First-principles data

hydroxylated α-cristobalite SiO2(101) (single silanols, 4.9 OH/nm²), reaction Si-O-H* + InMe3 → Si-O-InMe2* + CH4 (next cycle's ligand exchange; following O-H* + SiCl4 → O-SiCl3* + HCl and then O-SiCl3* + H2O → O-SiCl2(OH)* + HCl and then O-SiCl2(OH)* + H2O → O-SiCl(OH)2* + HCl and then O-SiCl(OH)2* + H2O → O-Si(OH)3* + HCl; the grafted Si is bonded to one O of the surface), 1.63 nm² cell; rev-vdW-DF2//r2SCAN+rVV10 (remark: not checked against measurements); E_ads before reaction (negative = bound): -0.75 eV; final-state energy with the by-product desorbed, referenced to the isolated reactants: -1.47 eV; E(separated products) − E(separated reactants) at the best site found: -1.73 eV; reaction energy ΔE from non-interacting reactants to adsorbed products, desorption not included: -1.60 eV; desorption energy E_des of the gaseous product: 0.12 eV
TiN(100) clean surface, reaction AlMe2Cl → AlMeCl* + Me* (dissociative adsorption), 1.16 nm² cell; r2SCAN+rVV10 (remark: not checked against measurements; its electronic state is in doubt); reactant adsorption energy (negative if bound): -2.41 eV; reaction energy ΔE, separated reactants → product: -0.55 eV; energy of reaction from isolated reactants to product, at the best site identified: -1.13 eV
Ge(110) capped by a monolayer of F, one on each topmost Ge, etch step Cl2(g) → Cl (on its neighbour Ge) + Cl (on the site's own Ge), with the surface's Ge-Ge (the named bond) parted (the first reaction of Cl2 near the Ge-Ge chain bond of (*Ge)(*GeF)GeF2; once the site has reacted with 1 F2), 1.36 nm² cell; RPBE//r2SCAN+rVV10 (remark: not checked against measurements); reactant adsorption energy before reaction (negative means binding): 0.12 eV; ΔE_rxn (separated reactants → product): -0.95 eV
bare GaAs(110), reaction PH2C(CH3)3(g) → PHC(CH3)3* + H* (dissociative adsorption; PHC(CH3)3 goes to the Ga atom and H to the As atom) at two bonded surface atoms (bare Ga and bare As), 1.35 nm² cell; HSE06-D3(BJ)//r2SCAN+rVV10 (remark: not checked against measurements); reactant adsorption energy (negative if bound): -1.42 eV; reaction energy ΔE, separated reactants → product: -0.83 eV
beta-Si3N4 (0001) surface, 6.0 NH2/nm² + 6.0 NH/nm², reaction N-H* + NiCp2 → N-Ni(C5H5)* + CpH (first ligand exchange), 1.50 nm² cell; RPBE//r2SCAN+rVV10 (remark: not checked against measurements); reactant adsorption energy (negative if bound): 0.26 eV; energy of the separated products relative to the separated reactants, at the best site found: 0.95 eV
Si(111), with one H on each top Si atom, etch step (*Si)3SiCl + HF(g) → (*Si)2SiClF + *SiH (HF breaking the Si-Si back bond), 1.15 nm² cell; HSE06-D3(BJ)//r2SCAN+rVV10 (remark: not checked against measurements); E_ads of the reactant (negative if bound): -0.21 eV
hydroxylated α-Al2O3(0001), with 15.3 bridging OH per nm², reaction O-H* + P(NMe2)3 → O-P(NMe2)2* + HNMe2 (first ligand exchange), 1.37 nm² cell; HSE06-D3(BJ)//r2SCAN+rVV10 (remark: not checked against measurements); E_ads before reaction (negative = bound): -0.97 eV; final-state energy with the by-product desorbed, referenced to the isolated reactants: -0.63 eV; reaction energy ΔE from non-interacting reactants to adsorbed products, desorption not included: -1.19 eV; desorption energy E_des of the gaseous product: 0.56 eV
clean β-Ga2O3(010) surface, etch step *Ga + *OH + HBr(g) → *Ga-Br + H2O(g) (HBr turning OH into H2O; once the site has reacted with 1 HBr), 1.37 nm² cell; r2SCAN+rVV10 (remark: not checked against measurements; the surface is metastable, as it has a lower form); E_ads of the reactant (negative if bound): -0.70 eV; ΣE(isolated products) − ΣE(isolated reactants): -0.09 eV; adsorbed product complex energy with respect to the isolated reactants: -1.47 eV
hydroxylated monoclinic ZrO2(001), with 7.5 bridging OH per nm², reaction O-H* + Ta(NMe2)5 → O-Ta(NMe2)4* + HNMe2 (first ligand exchange), 1.07 nm² cell; ωB97M-V//r2SCAN+rVV10 (remark: not checked against measurements); reactant adsorption energy (negative if bound): -1.31 eV; energy change on going from the separated reactants to the separated products: -0.70 eV; energy of the separated products relative to the separated reactants, at the best site found: -1.97 eV; product-complex energy relative to the separated reactants (products adsorbed, not yet desorbed): -1.84 eV; E_des of the gaseous product: 1.15 eV
amorphous Si2N2O with 1.7 NH2, 3.4 OH and 3.4 NH per nm², reaction NH2* + MeOH → OMe* + NH3 (surface group's replacement), 1.18 nm² cell; rev-vdW-DF2//r2SCAN+rVV10 (remark: not checked against measurements; a more strongly bound state lies off this path; one patch of a glass that a learned potential made; the gas binds more strongly elsewhere, from where a barrier would be higher); E_ads before reaction (negative = bound): -0.76 eV